Relaxed structures from a DFT study of interstitial H near the interface of ZrO2/SiO2 on Si(001)

They can include metastable forms and reference structures, such as a clean host or a free molecule. Learned potentials proposed many of the starting structures, and made any amorphous part.

A periodic cell (H5O130Si122Zr33, charge +1), relaxed in HSE06:
290
Lattice="10.8885 0 0 0 10.8885 0 1.0815 -0.3679 38.1182" pbc="T T T"
O 2.857 2.72 0.158
O 8.326 8.102 0.218
Si 4.036 3.84 0.3
Si 9.462 9.261 0.302
Si 1.601 1.722 0.447
Si 2.01 7.054 0.412
Si 4.106 9.387 0.45
Si 7.202 6.969 0.517
Si 7.513 1.79 0.601
Si 9.179 3.567 0.642
Si 2.833 0.05 1.646
Si 0.246 8.147 1.576
Si 8.485 0.013 1.744
Si 5.675 2.776 1.675
Si 3.038 5.456 1.736
Si 8.309 5.383 1.818
Si 5.638 8.192 1.766
Si 0.108 2.759 1.875
Si 4.275 1.379 3.003
Si 9.786 6.792 3.021
Si 1.534 9.532 3.026
Si 1.566 4.157 3.088
Si 4.349 6.798 3.148
Si 7.036 9.569 3.073
Si 9.79 1.292 3.215
Si 6.928 4.103 3.177
Si 5.635 0.029 4.405
Si 2.933 2.743 4.397
Si 2.92 8.189 4.402
Si 8.409 8.167 4.392
Si 8.355 2.708 4.454
Si 0.221 5.49 4.458
Si 0.263 10.839 4.518
Si 5.652 5.466 4.556
Si 1.612 1.377 5.809
Si 6.987 1.368 5.798
Si 4.256 4.085 5.822
Si 9.738 4.094 5.79
Si 1.574 6.85 5.798
Si 7.064 6.838 5.825
Si 4.29 9.544 5.781
Si 9.741 9.502 5.816
Si 8.37 0.006 7.129
Si 0.22 2.735 7.148
Si 2.918 5.481 7.15
Si 2.959 0.022 7.176
Si 5.643 2.734 7.155
Si 8.402 5.454 7.18
Si 0.215 8.165 7.18
Si 5.668 8.196 7.154
Si 4.322 1.382 8.541
Si 9.722 1.372 8.493
Si 1.569 4.125 8.501
Si 7.004 4.089 8.512
Si 4.3 6.819 8.511
Si 1.578 9.536 8.517
Si 7.036 9.556 8.514
Si 9.754 6.815 8.552
Si 11.063 -0.011 9.843
Si 2.962 2.796 9.844
Si 5.706 0.029 9.883
Si 8.352 2.72 9.869
Si 5.657 5.456 9.875
Si 11.112 5.454 9.896
Si 2.96 8.193 9.878
Si 8.377 8.19 9.886
Si 1.568 1.396 11.08
Si 9.692 4.105 11.203
Si 1.594 6.832 11.237
Si 7 6.832 11.23
Si 4.371 9.543 11.221
Si 7.033 1.367 11.303
Si 4.323 4.114 11.281
Si 9.711 9.55 11.279
Si 2.989 0.115 12.402
Si 11.06 2.671 12.435
Si 2.978 5.523 12.618
Si 8.361 5.496 12.583
Si 11.113 8.189 12.59
Si 8.335 -0.029 12.713
Si 5.683 2.742 12.667
Si 5.698 8.181 12.657
Si 1.524 4.059 13.711
Si 1.69 9.626 13.725
Si 9.787 1.346 13.937
Si 4.283 1.337 13.952
Si 7.035 4.144 14.011
Si 9.738 6.849 13.969
Si 4.28 6.902 14.076
Si 7.013 9.492 14.179
Si 0.575 0.203 15.135
Si 2.612 2.543 15.073
Si 10.939 5.2 15.082
Si 8.73 3.002 15.189
Si 3.296 8.771 15.188
Si 5.095 10.409 15.239
Si 5.893 5.753 15.344
Si 8.245 7.872 15.519
O 1.573 1.403 15.624
O 9.845 4.107 15.692
O 7.069 6.783 15.809
H 0.824 5.809 16.187
O 3.002 3.407 16.403
O 8.135 2.273 16.53
O 11.193 10.229 16.514
O 2.491 8.623 16.647
H 5.355 -0.068 16.65
O 5.24 5.301 16.771
O 8.88 8.124 17.039
Si 1.29 9.351 17.464
Si 2.569 3.447 17.951
Si 7.905 2.711 18.057
O 10.012 5.97 18.098
O 6.464 3.444 18.153
O 1.071 4.073 18.154
Si 5.341 4.605 18.205
O 11.25 8.268 18.221
Si 9.801 7.564 18.257
O 2.602 1.945 18.517
O 9.236 3.521 18.534
O 1.977 10.275 18.602
O 3.825 4.214 18.663
Si 10.495 4.548 18.707
O 7.715 1.408 18.977
Si 2.018 0.767 19.414
O 5.927 5.57 19.383
O 11.392 1.223 19.844
O 9.141 7.86 19.752
O 6.708 10.134 20.116
Si 7.587 0.601 20.345
O 10.676 4.744 20.3
O 2.917 0.591 20.75
O 9.123 0.269 20.806
Si 6.326 5.208 20.907
Si 10.493 1.035 21.151
O 7.779 4.598 21.238
Si 9.242 8.024 21.36
Zr 6.007 8.811 21.373
O 5.228 4.17 21.537
O 6.941 1.405 21.597
O 6.265 6.67 21.635
O 3.228 5.837 21.745
Zr 9.693 4.467 21.911
O 10.281 9.047 21.942
O 10.139 2.41 21.99
O 4.137 8.343 22.038
O 7.841 8.51 22.117
O 2.757 3.234 22.157
O 9.367 6.603 22.175
O 11.417 0.362 22.327
Si 3.824 4.422 22.259
O 1.592 7.86 22.273
Si 3.021 7.248 22.478
Zr 2.826 1.149 22.625
O 5.676 10.145 22.849
O 11.225 4.831 23.271
Zr 0.735 9.332 23.325
Zr 7.561 6.648 23.419
Zr 6.544 1.016 23.479
O 2.687 10.177 23.634
O 4.537 1.673 23.741
O 1.523 1.953 23.888
O 3.823 4.588 23.92
O 8.407 2.266 23.983
O 8.805 4.989 24.043
O 6.405 5.053 23.961
Zr 10.387 1.658 24.108
O 3.339 7.191 24.13
Zr 4.412 9.154 24.242
Zr 1.813 3.918 24.318
O 5.898 7.675 24.292
H 8.05 9.711 24.396
O 7.598 10.527 24.64
O 10.619 -0.2 24.812
Zr 10.384 6.114 24.818
O 11.446 7.915 24.833
O 8.675 7.519 24.89
Zr 7.506 3.727 25.162
Zr 4.995 5.954 25.151
O 10.938 3.095 25.437
O 6.535 1.825 25.455
O 1.317 5.515 25.568
O 4.98 10.609 25.627
Zr 4.529 2.286 25.818
O 2.68 3.053 26.001
O 5.514 4.029 26.104
O 3.553 8.721 26.122
Zr 2.08 7.301 26.239
O 6.705 6.229 26.48
Zr 6.861 -0.225 26.661
O 3.709 6.022 26.663
O 9.754 6.004 26.691
O 8.686 9.647 26.76
O 1.636 0.711 26.89
Zr 10.57 10.38 26.913
Zr 8.323 7.546 26.953
O 7.953 3.74 27.075
O 1.276 9.091 27.125
O 10.003 1.407 27.176
Zr 3.153 10.395 27.217
Zr 0.985 2.662 27.322
O 4.449 1.214 27.537
O 6.439 8.913 27.612
O 7.19 1.117 28.125
Zr 6.508 4.931 28.098
O 9.983 7.834 28.236
O 10.378 3.866 28.334
O 1.891 6.846 28.26
Zr 8.871 2.439 28.5
O 2.24 3.772 28.48
O 4.899 3.783 28.714
Zr 3.394 5.466 28.708
O 8.039 6.145 28.733
Zr 9.976 5.809 28.956
O 5.214 6.476 28.984
O 10.632 10.302 29.009
O 2.838 9.676 29.075
Zr 11.692 8.467 29.189
Zr 5.565 1.887 29.322
O 0.94 1.821 29.48
O 7.287 3.378 29.548
Zr 5.789 8.414 29.507
O 5.389 10.558 29.749
O 3.733 1.529 30.12
O 11.07 6.88 30.318
O 9.241 1.81 30.383
Zr 2.333 2.964 30.386
O 7.399 8.281 30.502
O 2.869 5.096 30.558
Zr 10.877 0.454 30.747
Zr 3.645 10.399 30.762
O 9.553 4.61 30.936
O 4.502 8.557 31.093
O 0.887 9.337 31.067
O 5.841 2.474 31.413
Zr 7.906 3.207 31.57
O 1.917 0.84 31.788
O 1.048 3.664 31.854
Si 7.713 8.406 32.088
O 3.507 3.378 32.247
Si 10.576 4.48 32.174
O 7.07 4.898 32.254
O 9.174 7.844 32.341
O 9.869 0.07 32.441
O 2.439 7.197 32.438
Zr 11.16 7.862 32.371
O 7.455 9.936 32.513
Si 4.821 2.568 32.684
Zr 2.524 5.168 32.685
O 7.824 1.683 32.792
O 11.236 5.799 32.819
O 6.531 7.558 32.889
O 3.164 9.822 32.891
O 4.226 1.078 33.008
Si 8.409 0.224 33.118
Si 2.704 0.46 33.184
O 4.754 5.937 33.166
Zr 4.082 7.947 33.175
O 9.776 3.58 33.286
Si 6.402 5.923 33.277
O 5.429 3.252 34.028
O 11.169 8.719 34.143
O 1.903 0.774 34.507
O 2.44 5.223 34.628
O 8.27 0.062 34.736
O 7.214 5.834 34.682
Si 9.99 3.427 34.947
O 3.425 7.62 35.013
O 11.515 2.874 35.286
O 8.793 2.491 35.448
O 9.264 7.451 35.44
O 3.487 2.5 35.511
O 9.635 4.898 35.497
Si 5.113 2.758 35.57
Si 10.745 8.14 35.587
O 6.208 1.54 35.709
Si 1.954 1.934 35.655
Si 8.489 6.049 35.681
Si 2.447 6.469 35.662
Si 7.821 1.227 35.767
O 11.832 6.997 35.923
O 5.437 3.768 36.804
O 10.8 9.219 36.819
O 1.876 1.24 37.109
O 2.872 5.903 37.115
O 7.856 5.999 37.169
O 8.166 0.778 37.263
H 10.729 3.61 37.421
H 5.832 9.59 37.354
O 4.101 7.891 38.09

A periodic cell (H5O130Si122Zr33, net moment 1 μB), relaxed in HSE06:
290
Lattice="10.8885 0 0 0 10.8885 0 1.0815 -0.3679 38.1182" pbc="T T T"
O 2.859 2.736 0.204
O 8.316 8.118 0.239
Si 4.037 3.858 0.326
Si 9.459 9.271 0.295
Si 1.997 7.056 0.408
Si 1.595 1.745 0.469
Si 7.187 6.986 0.514
Si 4.095 9.395 0.451
Si 7.508 1.798 0.584
Si 9.174 3.578 0.647
Si 2.823 0.059 1.65
Si 0.238 8.153 1.575
Si 8.48 0.024 1.737
Si 5.676 2.78 1.681
Si 3.026 5.469 1.747
Si 8.295 5.394 1.815
Si 5.628 8.205 1.771
Si 0.096 2.774 1.895
Si 4.271 1.384 3.004
Si 9.775 6.799 3.018
Si 1.525 9.537 3.026
Si 1.559 4.17 3.1
Si 7.031 9.582 3.071
Si 9.777 1.298 3.22
Si 6.923 4.109 3.18
Si 4.34 6.81 3.153
Si 5.628 0.035 4.407
Si 2.926 2.747 4.398
Si 2.91 8.197 4.407
Si 8.4 8.174 4.389
Si 8.346 2.715 4.458
Si 0.208 5.5 4.462
Si 0.253 10.842 4.517
Si 5.642 5.472 4.555
Si 1.604 1.379 5.807
Si 6.979 1.373 5.8
Si 4.248 4.088 5.823
Si 9.731 4.098 5.792
Si 7.055 6.842 5.822
Si 1.565 6.856 5.8
Si 4.283 9.55 5.782
Si 9.732 9.504 5.815
Si 8.361 0.008 7.127
Si 0.212 2.736 7.146
Si 2.908 5.483 7.148
Si 2.95 0.025 7.175
Si 5.634 2.737 7.156
Si 8.392 5.457 7.179
Si 0.205 8.169 7.181
Si 5.659 8.198 7.152
Si 4.313 1.384 8.539
Si 9.714 1.372 8.491
Si 1.561 4.125 8.5
Si 6.997 4.09 8.512
Si 4.292 6.819 8.508
Si 1.57 9.537 8.516
Si 7.028 9.556 8.512
Si 9.745 6.815 8.55
Si 11.055 -0.011 9.84
Si 2.954 2.796 9.841
Si 5.696 0.029 9.879
Si 8.345 2.718 9.866
Si 5.648 5.455 9.873
Si 11.101 5.451 9.893
Si 2.951 8.19 9.874
Si 8.367 8.188 9.883
Si 1.561 1.394 11.076
Si 9.684 4.1 11.203
Si 1.585 6.827 11.231
Si 6.991 6.829 11.227
Si 4.362 9.54 11.214
Si 7.024 1.364 11.298
Si 4.315 4.112 11.278
Si 9.702 9.547 11.274
Si 2.978 0.108 12.396
Si 11.056 2.667 12.434
Si 2.969 5.52 12.614
Si 8.348 5.487 12.58
Si 11.104 8.182 12.582
Si 8.325 -0.034 12.706
Si 5.674 2.738 12.663
Si 5.689 8.18 12.65
Si 1.524 4.051 13.711
Si 1.68 9.618 13.717
Si 4.275 1.327 13.944
Si 9.78 1.337 13.926
Si 7.022 4.137 14.012
Si 9.729 6.84 13.958
Si 4.27 6.902 14.065
Si 7.005 9.485 14.173
Si 0.561 0.188 15.129
Si 2.607 2.528 15.074
Si 10.934 5.196 15.074
Si 8.723 2.989 15.182
Si 3.286 8.768 15.184
Si 5.088 10.403 15.233
Si 5.873 5.749 15.339
Si 8.237 7.862 15.508
O 1.56 1.39 15.602
O 9.838 4.099 15.666
O 7.058 6.775 15.787
H 0.823 5.809 16.172
O 3.007 3.363 16.41
O 8.144 2.246 16.513
O 11.184 10.217 16.504
H 5.349 -0.071 16.641
O 2.482 8.621 16.635
O 5.197 5.316 16.755
O 8.879 8.114 17.013
Si 1.281 9.344 17.467
Si 7.894 2.704 18.04
Si 2.557 3.419 17.96
O 10.008 5.95 18.044
O 6.46 3.454 18.07
O 1.06 4.058 18.113
Si 5.329 4.602 18.187
Si 9.792 7.54 18.239
O 11.241 8.248 18.197
O 2.564 1.927 18.544
O 9.23 3.511 18.503
O 1.967 10.265 18.596
O 3.82 4.191 18.651
Si 10.489 4.538 18.689
O 7.669 1.415 18.957
O 5.928 5.561 19.349
Si 2.014 0.736 19.457
O 9.119 7.818 19.716
O 11.398 1.158 19.921
O 6.667 10.144 20.082
Si 7.556 0.6 20.331
O 10.686 4.748 20.267
O 9.094 0.233 20.742
O 2.943 0.544 20.758
Si 6.339 5.214 20.88
Si 10.432 1 21.188
O 7.795 4.602 21.185
Si 9.263 8.005 21.325
Zr 6.009 8.847 21.391
O 5.251 4.169 21.507
O 6.964 1.41 21.591
O 6.289 6.678 21.594
O 3.242 5.804 21.682
O 10.355 9.007 21.827
Zr 9.701 4.424 21.891
O 10.089 2.399 21.967
O 4.129 8.317 21.964
O 2.793 3.204 22.136
O 7.876 8.519 22.087
Si 3.847 4.406 22.236
O 9.4 6.59 22.152
O 1.587 7.788 22.274
O 11.237 0.325 22.439
Si 3.038 7.209 22.43
Zr 2.96 1.134 22.642
O 5.615 10.192 22.809
O 11.264 4.749 23.233
Zr 0.736 9.28 23.308
Zr 7.579 6.641 23.369
Zr 6.634 1.08 23.52
O 2.653 10.125 23.536
O 4.577 1.703 23.743
O 1.599 1.868 23.869
O 3.841 4.589 23.888
O 8.826 4.918 23.95
O 6.424 5.109 23.952
O 8.497 2.102 24.062
O 3.385 7.151 24.064
Zr 10.455 1.532 24.176
O 5.928 7.703 24.241
Zr 4.394 9.155 24.183
Zr 1.866 3.846 24.312
H 7.845 9.597 24.479
Zr 10.438 6.044 24.711
O 7.461 10.439 24.737
O 8.728 7.443 24.85
O 11.446 7.867 24.818
O 10.632 10.57 24.931
Zr 7.479 3.639 25.041
Zr 5.003 5.973 25.128
O 4.748 -0.174 25.54
O 11.038 2.987 25.467
O 1.357 5.482 25.489
O 6.587 1.688 25.65
Zr 4.577 2.235 25.823
O 2.752 3.062 26.004
O 3.543 8.637 26.02
O 5.547 4.029 26.062
Zr 2.063 7.263 26.234
O 6.672 6.331 26.543
O 9.856 5.922 26.622
O 3.713 6 26.649
Zr 6.678 -0.13 26.74
Zr 8.437 7.375 26.893
O 8.436 9.495 26.947
O 1.925 0.723 27.005
O 7.933 3.67 27.05
Zr 10.406 10.16 27.006
O 1.326 9.097 27.143
O 10.065 1.254 27.226
Zr 3.37 10.278 27.213
Zr 1.095 2.53 27.329
O 4.713 1.154 27.579
O 5.589 9.365 27.72
Zr 6.565 4.874 28.056
O 10.132 7.854 28.093
O 1.863 6.756 28.238
O 7.275 1.04 28.282
O 10.428 3.824 28.333
Zr 8.902 2.414 28.459
O 2.283 3.725 28.489
O 4.948 3.807 28.712
Zr 3.458 5.42 28.676
O 8.189 6.07 28.664
Zr 10.129 5.777 28.893
O 5.222 6.497 28.992
O 3.002 9.539 29.121
O 10.656 10.246 29.064
Zr 0.941 8.473 29.187
Zr 5.625 1.832 29.402
O 0.964 1.801 29.529
Zr 5.59 8.461 29.533
O 7.328 3.371 29.557
O 5.411 -0.202 30.082
O 3.709 1.565 30.105
O 11.104 6.934 30.303
O 9.282 1.822 30.384
Zr 2.339 2.988 30.404
O 7.32 8.352 30.38
O 2.855 5.132 30.54
Zr 10.884 0.472 30.757
Zr 3.587 10.461 30.822
O 9.604 4.628 30.932
O 1.023 9.376 31.075
O 4.457 8.577 31.182
O 5.864 2.531 31.464
Zr 7.948 3.24 31.545
O 1.934 0.895 31.852
O 1.076 3.71 31.903
Si 7.707 8.465 31.952
Si 10.598 4.525 32.189
O 9.189 7.936 32.188
O 3.537 3.446 32.252
O 7.11 4.931 32.252
Zr 11.165 7.915 32.332
O 7.473 9.983 32.445
O 9.902 0.076 32.471
O 2.44 7.25 32.476
Si 4.839 2.638 32.716
Zr 2.536 5.223 32.661
O 7.877 1.724 32.791
O 11.234 5.862 32.818
O 6.588 7.597 32.823
O 3.191 9.889 32.978
Si 8.421 0.246 33.095
O 4.227 1.169 33.095
Si 2.72 0.525 33.246
O 4.784 6.001 33.163
Si 6.434 5.982 33.239
Zr 4.084 7.996 33.203
O 9.798 3.634 33.31
O 5.431 3.33 34.069
O 11.153 8.735 34.136
O 1.897 0.824 34.561
O 2.447 5.245 34.62
O 8.234 0.078 34.717
O 7.21 5.893 34.672
Si 9.989 3.464 34.959
O 3.426 7.644 35.057
O 11.515 2.931 35.332
O 8.809 2.502 35.455
O 9.611 4.92 35.534
O 9.258 7.479 35.452
O 3.487 2.554 35.567
Si 5.114 2.807 35.59
Si 10.746 8.153 35.575
Si 7.816 1.249 35.748
O 6.207 1.586 35.726
Si 1.952 1.993 35.689
Si 8.473 6.084 35.678
Si 2.445 6.482 35.657
O 11.826 7.009 35.931
O 5.441 3.8 36.844
O 10.799 9.228 36.821
O 1.864 1.288 37.144
O 2.851 5.904 37.121
O 7.829 6.038 37.169
O 8.162 0.789 37.251
H 10.744 3.633 37.44
H 5.82 9.597 37.356
O 4.093 7.894 38.105

A periodic cell (H5O130Si122Zr33, charge -1), relaxed in HSE06:
290
Lattice="10.8885 0 0 0 10.8885 0 1.0815 -0.3679 38.1182" pbc="T T T"
O 2.865 2.71 0.205
Si 4.042 3.835 0.307
O 8.325 8.103 0.261
Si 9.471 9.252 0.287
Si 1.604 1.71 0.443
Si 2.011 7.035 0.382
Si 7.205 6.961 0.523
Si 4.111 9.377 0.458
Si 7.514 1.783 0.595
Si 9.182 3.559 0.65
Si 0.251 8.13 1.564
Si 2.833 0.039 1.652
Si 8.49 0.003 1.738
Si 5.68 2.767 1.683
Si 3.032 5.448 1.733
Si 8.309 5.371 1.829
Si 5.639 8.179 1.777
Si 0.109 2.741 1.881
Si 4.278 1.366 3.007
Si 9.791 6.781 3.02
Si 1.532 9.513 3.026
Si 1.567 4.144 3.089
Si 7.041 9.56 3.073
Si 9.787 1.277 3.219
Si 6.928 4.089 3.188
Si 4.342 6.785 3.151
Si 5.635 0.013 4.41
Si 2.932 2.727 4.401
Si 2.916 8.173 4.41
Si 8.41 8.152 4.393
Si 8.353 2.691 4.463
Si 0.219 5.474 4.461
Si 0.259 10.819 4.519
Si 5.645 5.452 4.561
Si 6.985 1.35 5.807
Si 1.609 1.359 5.811
Si 4.252 4.067 5.83
Si 9.737 4.077 5.797
Si 1.571 6.83 5.806
Si 7.061 6.823 5.827
Si 4.289 9.528 5.786
Si 9.737 9.483 5.823
Si 8.365 -0.016 7.139
Si 2.954 0.004 7.181
Si 0.216 2.714 7.154
Si 5.639 2.715 7.163
Si 8.396 5.435 7.185
Si 2.911 5.459 7.161
Si 0.209 8.144 7.188
Si 5.665 8.177 7.161
Si 9.718 1.348 8.501
Si 4.315 1.365 8.549
Si 1.561 4.101 8.516
Si 7.002 4.069 8.521
Si 4.296 6.798 8.517
Si 1.573 9.516 8.522
Si 7.029 9.534 8.529
Si 9.746 6.792 8.561
Si 5.695 0.011 9.895
Si 11.059 -0.034 9.852
Si 8.348 2.694 9.877
Si 2.954 2.772 9.86
Si 5.65 5.432 9.883
Si 11.098 5.427 9.911
Si 2.954 8.171 9.882
Si 8.369 8.163 9.9
Si 1.561 1.368 11.098
Si 9.682 4.07 11.225
Si 1.587 6.808 11.24
Si 6.989 6.803 11.245
Si 4.356 9.525 11.229
Si 7.026 1.347 11.315
Si 4.317 4.093 11.296
Si 9.707 9.524 11.288
Si 2.969 0.08 12.43
Si 11.059 2.64 12.461
Si 8.335 5.449 12.601
Si 2.968 5.506 12.628
Si 11.11 8.16 12.598
Si 8.33 -0.055 12.719
Si 5.674 2.719 12.684
Si 5.685 8.166 12.658
Si 1.53 4.032 13.73
Si 1.669 9.595 13.764
Si 4.275 1.308 13.965
Si 9.78 1.308 13.957
Si 9.732 6.803 13.952
Si 7.005 4.114 14.057
Si 4.26 6.905 14.075
Si 7.008 9.462 14.179
Si 2.615 2.518 15.103
Si 10.933 5.168 15.091
Si 0.559 0.166 15.187
Si 8.714 2.954 15.213
Si 3.283 8.762 15.234
Si 5.098 10.386 15.253
Si 5.847 5.755 15.362
Si 8.251 7.83 15.496
O 1.56 1.381 15.603
O 9.834 4.07 15.665
O 7.063 6.756 15.78
H 0.825 5.783 16.185
O 2.998 3.336 16.446
O 8.158 2.194 16.54
O 11.224 10.237 16.587
H 5.376 -0.081 16.654
O 2.503 8.641 16.695
O 5.112 5.418 16.771
O 8.933 8.076 16.968
Si 1.31 9.354 17.565
O 6.476 3.574 17.911
Si 7.851 2.729 18.044
Si 2.563 3.381 18.01
O 10.054 5.917 18.042
O 1.057 4 18.165
Si 5.306 4.653 18.182
Si 9.805 7.505 18.235
O 11.246 8.241 18.234
O 9.216 3.488 18.502
O 2.632 1.892 18.595
O 3.819 4.192 18.659
Si 10.483 4.503 18.734
O 2.012 10.247 18.707
O 7.444 1.517 18.991
O 5.908 5.565 19.367
Si 2.063 0.741 19.568
O 9.028 7.765 19.646
O 11.429 1.18 19.916
O 6.608 10.122 20.008
Si 7.499 0.572 20.295
O 10.643 4.719 20.308
O 9.086 0.229 20.456
O 2.937 0.608 20.905
Si 6.338 5.205 20.898
Si 10.356 0.978 21.087
O 7.777 4.533 21.132
Si 9.208 7.987 21.256
Zr 5.971 8.836 21.357
O 5.248 4.164 21.524
O 6.33 6.671 21.592
O 10.401 8.917 21.626
O 7.047 1.279 21.661
O 3.259 5.787 21.77
O 9.999 2.372 21.883
Zr 9.631 4.425 21.938
O 4.131 8.263 21.953
O 7.858 8.568 22.034
O 9.296 6.58 22.099
O 2.819 3.187 22.251
Si 3.874 4.392 22.309
O 1.546 7.683 22.277
O 11.003 0.248 22.382
Si 3.024 7.211 22.482
O 5.509 10.251 22.682
Zr 3.097 1.073 22.847
O 11.216 4.798 23.241
Zr 0.695 9.251 23.202
O 2.597 9.978 23.319
Zr 7.571 6.722 23.416
Zr 6.779 0.875 23.597
H 8.637 0.088 23.723
O 1.492 1.815 23.737
O 4.85 1.9 23.677
O 6.427 5.094 23.914
Zr 10.273 1.47 23.982
O 8.377 2.4 23.965
O 3.823 4.606 23.955
O 8.81 5.036 24.036
O 3.356 7.231 24.143
Zr 1.785 3.8 24.234
O 5.879 7.671 24.179
Zr 4.445 9.261 24.233
Zr 10.429 6.088 24.812
O 11.479 7.87 24.787
O 8.735 7.542 24.874
O 10.803 10.635 24.895
Zr 5.009 5.969 25.094
O 6.14 10.236 25.052
O 3.617 0.326 25.192
Zr 7.492 3.765 25.156
O 10.963 3.029 25.339
O 1.359 5.49 25.549
O 6.655 1.74 25.589
Zr 4.563 2.199 25.726
O 2.703 2.988 25.944
O 5.554 4.044 26.064
Zr 2.139 7.334 26.141
O 3.707 8.779 26.143
O 6.725 6.27 26.436
O 3.743 6.055 26.648
O 8.623 9.808 26.626
O 9.765 6.031 26.688
Zr 6.829 -0.183 26.862
Zr 8.305 7.635 26.871
Zr 10.548 10.44 26.903
O 1.305 9.142 27.035
Zr 3.051 10.497 27.032
O 1.485 0.804 27.102
O 7.972 3.783 27.093
O 9.928 1.474 27.185
Zr 0.926 2.738 27.204
O 4.749 0.92 27.427
O 6.53 8.861 27.701
Zr 6.507 4.948 28.039
O 9.989 7.971 28.116
O 1.856 6.854 28.189
O 7.262 1.177 28.326
O 10.401 3.952 28.323
O 2.255 3.756 28.433
Zr 8.894 2.524 28.543
O 4.911 3.719 28.643
Zr 3.351 5.47 28.625
O 8.038 6.211 28.688
Zr 9.972 5.907 28.839
O 5.191 6.437 28.986
O 2.816 9.662 29.034
O 10.633 10.343 29.039
Zr 0.845 8.54 29.127
Zr 5.597 1.908 29.33
Zr 5.788 8.359 29.529
O 0.856 1.911 29.586
O 7.294 3.48 29.585
O 5.399 10.503 29.798
O 3.718 1.514 30.024
Zr 2.337 2.973 30.343
O 11.025 6.987 30.266
O 9.214 1.852 30.448
O 2.842 5.121 30.515
O 7.383 8.244 30.561
Zr 3.607 10.368 30.676
Zr 10.874 0.494 30.754
O 9.558 4.611 30.963
O 4.464 8.508 31.097
O 0.944 9.373 31.057
O 5.858 2.473 31.427
Zr 7.924 3.239 31.565
O 1.958 0.867 31.79
O 1.087 3.688 31.88
Si 7.711 8.435 32.125
O 3.546 3.417 32.212
Si 10.601 4.491 32.171
O 7.088 4.934 32.286
Zr 11.163 7.892 32.304
O 2.432 7.224 32.435
O 9.176 7.892 32.395
O 9.88 0.09 32.475
O 7.452 9.976 32.523
Zr 2.533 5.194 32.626
Si 4.839 2.606 32.688
O 11.245 5.835 32.782
O 7.836 1.731 32.853
O 3.215 9.855 32.903
O 6.536 7.599 32.96
Si 8.415 0.26 33.121
O 4.247 1.146 33.096
Zr 4.084 7.977 33.142
Si 2.745 0.489 33.172
O 4.76 5.962 33.166
O 9.829 3.601 33.322
Si 6.403 5.953 33.294
O 5.431 3.307 34.044
O 11.198 8.703 34.135
O 1.927 0.794 34.502
O 2.434 5.224 34.599
O 8.278 0.071 34.75
O 7.21 5.843 34.714
Si 10.017 3.44 34.961
O 3.428 7.63 35.016
O 11.534 2.884 35.341
O 8.831 2.501 35.493
O 9.645 4.901 35.539
O 9.275 7.453 35.47
O 3.502 2.52 35.562
Si 5.124 2.784 35.564
Si 2.457 6.467 35.623
Si 10.768 8.128 35.563
O 6.225 1.576 35.722
Si 1.974 1.938 35.652
Si 8.496 6.052 35.685
Si 7.835 1.245 35.758
O 11.845 6.991 35.954
O 5.443 3.776 36.83
O 10.805 9.206 36.818
O 1.894 1.227 37.113
O 2.89 5.892 37.092
O 7.862 6 37.185
O 8.155 0.78 37.269
H 10.752 3.62 37.446
H 5.843 9.585 37.371
O 4.107 7.881 38.108
